Calculations on trigonal BaMg2Sb2(0001) on a tetragonal PbTiO3(100) substrate with r2SCAN+rVV10 yield a work of separation of 1.33 J/m², a shortest distance across of 2.03 Å and an interface dipole of 0.305 eV.
Calculations on hexagonal C(0001) on an orthorhombic Ca2SnO4(010) substrate with r2SCAN+rVV10 yield a shortest distance across of 3.04 Å and an interface dipole of 0.100 eV.
Calculations on bcc Ta(110) on a tetragonal CuAlSe2(101) substrate with r2SCAN+rVV10 yield a shortest distance across of 2.56 Å and an interface dipole of 0.483 eV.
Calculations on fcc Cu(100) on a rhombohedral Ba3W2O9(01-12) substrate with r2SCAN+rVV10 (remark: this method failed a lab check: work of separation) yield a work of separation of 0.642 J/m².